First-principles data

PBEsol gives a (001)-oriented beta-stannous fluoride surface [P2_12_12_1] (16.5-Å-thick slab) (remark: doubtful: the cells may differ in a second way, such as a distortion that only some of them made, so their differences needn't come from the stated change) a mean distance to the nearest neighbour of 2.090 Å, a distance between the film's outermost nuclei of 16.48 Å and a shortest distance between two atoms of 2.084 Å.
r2SCAN+D3(BJ) gives a sheet of Bi3SbTe6 [Cm] (2 layers thick) a mean distance to the nearest neighbour of 3.058 Å, a height between the outermost atoms of 18.00 Å and a mean spacing of the layers of 10.49 Å.
PBEsol predicts that the (110) surface of InAs (indium arsenide) (12.9-Å-thick slab) has a mean distance to the nearest neighbour of 2.623 Å, a distance between the film's outermost nuclei of 11.31 Å and a shortest distance between two atoms of 2.609 Å.
PBE predicts that the (010) surface of GaAlSe3 [Cc] (6.8 Å film) has a mean distance to the nearest neighbour of 2.410 Å, a distance between the film's outermost nuclei of 4.375 Å and a shortest distance between two atoms of 2.378 Å.